Simulation summary

Crystal, Space group, Case, Method, Remark, Result
P-31c Ti6O(0001) on Fddd TiGe2(010), -, -, r²SCAN+rVV10, -, separation work 3.82 J/m²; d_min (film–substrate) 2.55 Å; work function difference (film minus the substrate) 0.0650 eV
"P42/mnm IrO2(110) on Pm-3m SrTiO3(100), fit 2", -, -, r²SCAN+rVV10, -, d_min (film–substrate) 1.87 Å; interface dipole 1.37 eV
"R-3m Bi2GeTe4(0001) on F-43m InP(111)A, fit 2", -, -, r²SCAN+rVV10 with HSE06 band edges, -, barrier height for holes going from the film to the substrate -0.539 eV; barrier height for electrons going from the substrate to the film -1.58 eV
"CaHfO₃/BaSnₓTi₁₋ₓO₃ (x = 0.75) interface, (001) orientation, at the in-plane lattice constant of SrHfO₃", -, -, a dielectric-dependent hybrid + SOC, -, barrier height for holes going from the first layer to the second layer 0.000858 eV; theoretical band gap of the first layer 6.54 eV; theoretical band gap of the second layer 4.35 eV
BaPdO₃, Pm3̄m, (110) facet, r2SCAN, -, surface energy σ 0.87 J/m²
La₅Si₃/SiGe(100) contact, -, -, r2SCAN, -, interfacial energy -0.188 J/m²
Nb₃Pt(100)/ScB₁₂(100), -, -, r²SCAN+rVV10, -, separation work 5.46 J/m²; d_min (film–substrate) 2.15 Å; work function difference (film minus the substrate) -0.656 eV
SrCO₃(001) on top of MgNb₂O₆(100), -, -, r²SCAN+rVV10 with HSE06 band edges, -, barrier height for holes going from the film to the substrate -0.0325 eV; barrier height for electrons going from the substrate to the film 1.19 eV
"NaErS₂(0001)/Ca₂Ge(100), lattice match 2", -, -, r²SCAN+rVV10, -, separation work 1.09 J/m²; d_min (film–substrate) 2.69 Å; interface dipole -1.99 eV
Im-3m W(110) on Im-3m Ta(110), -, -, r²SCAN+rVV10, -, separation work 5.73 J/m²; d_min (film–substrate) 2.60 Å; work function difference (film minus the substrate) 0.0749 eV
ScTaO₄(010)/CuInSe₂(101), -, -, r²SCAN+rVV10, -, separation work 0.524 J/m²; d_min (film–substrate) 1.97 Å; interface dipole -0.510 eV
Fm-3m Ag(100) on P4/nmm BaHBr(001), -, -, r²SCAN+rVV10 with HSE06 band edges, this method failed a lab check: a barrier's change between two metals on one substrate, n-type Schottky barrier 1.68 eV; p-type Schottky barrier 2.40 eV